Computed values

| Formula | System | Functional | Remark | Infrared intensity I$_{⊥}$ (per cell, field perpendicular to the surface plane) [km/mol] |
|---|---|---|---|---|
| hydroxylated α-cristobalite SiO$_{2}$(101) (single silanols, 4.9 OH/nm²) | band of the bend of OH bonded to Hf and Si (one mode per cell) at the reacting site after the step O-HfCl3* + MeOH → O-HfCl2(OMe)* + HCl (earlier: HfCl4 binds at O-H and loses Cl as HCl), 1.6 nm² per periodic cell | DFT-PBEsol | not checked against measurements; the product may have lower forms | 370 |